Computed values

When the (11-20) facet of SnCu3 (P63/mmc) (film thickness 11.0 Å) is calculated with GGA-PBEsol, the work function is 4.62 eV.

When the (11-20) facet of Ni2PtSi3 (R3m) (film thickness 3.7 Å) is calculated with r²SCAN+rVV10 (remark: doubtful: the cells may differ in a second way, such as a distortion that only some of them made, so their differences needn't come from the stated change), the work function is 4.91 eV.